CCSD(T)//PBE0-D3(BJ) run on the gas-phase reaction GaCl2(OtBu) → GaCl(OtBu) + Cl (remark: not checked against measurements) finished: bond dissociation enthalpy, ΔH_298 = 410.7 kJ/mol
HSE06-D3(BJ)//r2SCAN+rVV10 run on otherwise H-covered Si(001)-2×1 with unrebonded SB steps, reaction SiH3* + H* → SiH2* + H2(g) (elimination from an adsorbed fragment; the group's H leaves with the other site's H) at two neighbouring atoms of a step's edge (Si-SiH3 and Si-H), 4.73 nm² cell (remark: not checked against measurements; other bonds change too; the path's product lies well above the lowest) finished: reaction energy to the separated products = 2.24 eV, reaction energy, final state = products on the surface before desorption = 2.18 eV, E_des (product) = 0.06 eV